First-principles data

HSE06 predicts that a vanadium-for-Zn substitution in sphalerite zinc telluride (remark: this method missed its lab check) has a highest stable charge of 1 e.

HSE06 gives interstitial Mn in As2Se3 (space group C2/m) (remark: a lower state may be missing; a further charge may be stable; this method missed its lab check) a highest stable charge of 2 e and a lowest stable charge of -1 e.

r2SCAN with HSE06 band edges gives N on As's site in InAl3As4 (space group P-43m) (an ordered alloy) (remark: a charge may not be stable; a further charge may be stable) a highest stable charge of 0.00 e and a lowest stable charge of -2 e.

HSE06 gives a Nb-for-Al substitution in zinc-blende aluminium phosphide (space group F-43m, cubic) a highest stable charge of 2 e and a lowest stable charge of 0.00 e.

r2SCAN with HSE06 band edges predicts that a Pb-for-Al substitution in luzonite Ga0.75Al0.25As (space group P-43m, cubic) (ordered phase of the alloy) (remark: this method missed its lab check) has a highest stable charge of 1 e and a lowest stable charge of 0.00 e.

DD-RSH-CAM predicts that a Pd-for-Zr substitution in ordered Hf0.5Zr0.5O2 (space group P-1, triclinic) (ordered phase of the alloy) (remark: a further charge may be stable) has a highest stable charge of 0.00 e and a lowest stable charge of -4 e.

HSE06 predicts that a Sb-for-Se substitution in ordered Mg0.125Zn0.875Se (space group F-43m, cubic) (ordered alloy, 16e Wyckoff site, 4-fold Zn coordination, average bond length 2.47 Å) (remark: a charge may not be stable; not checked against measurements) has a highest stable charge of 2 e.

DD-RSH-CAM gives Ca on Mg's site in MgAl2O4 spinel (space group Fd-3m) (remark: a further charge may be stable) a highest stable charge of 1 e and a lowest stable charge of 0.00 e.

r2SCAN with HSE06 band edges predicts that a Fe-for-Al substitution in ordered Ga0.875Al0.125As (space group F-43m, cubic) (ordered phase of the alloy) (remark: this method missed its lab check) has a highest stable charge of 0.00 e and a lowest stable charge of -1 e.

DD-RSH-CAM predicts that an interstitial Ni atom in hafnon (hafnium orthosilicate) (remark: a lower state may be missing; a further charge may be stable; this method missed its lab check) has a highest stable charge of 3 e.

r2SCAN with HSE06 band edges predicts that Be on Zn's site in MgZnO2 (space group Pmc21) (an ordered alloy) has a highest stable charge of 1 e and a lowest stable charge of 0.00 e.

r2SCAN+rVV10 with HSE06 band edges predicts that a Zr-for-Al substitution in ordered Ga0.5Al0.5Sb (space group P-4m2, tetragonal) (ordered phase of the alloy) (remark: this method missed its lab check) has a highest stable charge of 1 e and a lowest stable charge of 0.00 e.